Simulation summary

Formula; Symmetry; Theory; Real part of the relative permittivity at 633 nm; Imaginary part of the dielectric constant at a wavelength of 633 nm
intermetallic La₄Rh₂Pd₅; P2/m; r2SCAN; 6.4; 19
lanthanum palladium copper germanide (LaPdCuGe₂); I4̄m2; r2SCAN; 0.14; 12
Ca5Pd3; I4/mcm; r2SCAN; -7.9; 11
V₆BP₂; P6̄2m; r2SCAN; -2.4; 29
Sn5TeSe4; C2/m; r2SCAN+rVV10; 9.6; 47
Y3ScMg12; P4/mmm; r2SCAN; -5.3; 10
intermetallic In₄Sn₅Bi; P4/mmm; r2SCAN; -35; 25
Cu2Ag3Au3; Immm; r2SCAN; -12; 3.7
intermetallic LaAg₆Al₂; P4/mmm; r2SCAN; -11; 15
calcium aluminum germanide (CaAlGe); Pnma; r2SCAN; 3.6; 17
intermetallic MgAg₂Ga₈; C2/m; r2SCAN; -18; 26
La2Zn3GaGe4; P-4m2; r2SCAN; -0.45; 30
Mo₂TeSeS₂; P3m1; r2SCAN+rVV10; 18; 8.9
Pd5SbP; P4/mmm; r2SCAN; 1.5; 20
HfZr2Pt2; P4/mbm; r2SCAN; -4.7; 22
Y₃Mg₃CuAgAu; P6̄; r2SCAN; -11; 17